First-principles data

Calculations on lanthanum indium oxide (LaInO3) (space group Pnma) with dielectric-dependent hybrid r2SCAN yield a calculated SOC-corrected band gap of 5.32 eV.
With r2SCAN with HSE06 band edges, we obtain for the LaCu2/6H-SiC(0001) interface (remark: this method failed its lab check) an n-SBH of 1.11 eV and a p-SBH of 1.80 eV.